1. Sn8AuPd, (010) surface slab, ≈12-Å-thick layer with the outermost Sn substituted by Sb, indices in the ordered crystal's lattice basis: PBE electron work function 4.25 eV
2. CdSnGe2Te2 (space group R3m), sheet, 2 layers: PBE+D3(BJ) (remark: doubtful) electron work function 5.49 eV